According to r²SCAN+rVV10, rutile-type TiO2 with 2 substitutional Al on the Ti sublattice and 1 vacancy on the O sublattice per 8-formula-unit cell (lowest arrangement found, (101) film strained 50% of the way to the lattice of SnO2, space group P1) (remark: not checked against measurements; the film keeps a shear from its dopants' order) has a strain imposed on the film's plane through the basal lattice constant (positive if tensile) of 2.35 % and a strain imposed on the film's plane through lattice constant c (positive if tensile) of 4.19 %.